First-principles data

We ran hybrid DFT (HSE06) on tetragonal Sr$_4$ZnAu (P4/mmm) and found that its density of states within about 0.4 eV of the Fermi level is 1.005 states/eV per atom.
When hexagonal WB$_4$ (P6$_3$/mmc) is calculated with DFT (r2SCAN), the formation energy is -0.2 eV per atom.
We ran rev-vdW-DF2 on rhombohedral Sn$_3$TeSe$_5$ (R3) (same cell size and shape as Pt$_3$TeSe$_5$) and found that its density of states within about 0.2 eV of the Fermi level is 0.272 states/eV per atom.
When rhombohedral Sr$_2$LaTaO$_6$ (R-3) is calculated with DFT-PBEsol, the shear modulus (Hill average) is 48.79 GPa, the Young's modulus (Hill average) is 129.8 GPa, the elastic constant C11 is 230.6 GPa, the elastic constant C12 is 112.9 GPa and the elastic constant C13 is 73.72 GPa.
When monoclinic ScVO$_4$ (P2/c) (under uniaxial strain of -2.4% in the [010] direction) is calculated with PET-MAD-S 1.6+D3(BJ) (machine-learned potential), the energy relative to the unstrained cell is 2.768 meV/atom and the uniaxial stress, positive in tension is -3.806 GPa.
We ran LAK on cubic PtCu$_2$Al (F-43m) and found that its density of states within about 0.2 eV of the Fermi level is 0.310 states/eV per atom and its mean Fermi velocity is 10.44 10⁵ m/s.
When CdZn2SSe2 (Imm2) is calculated with PET-MAD-S 1.6+D3(BJ) (machine-learned potential), the volume is 23 Å³ per atom.
We ran rigid-ion Morse (force field) on rhombohedral Ba$_3$NiO$_4$ (R-3c) and found that its volume is 19 Å³ per atom.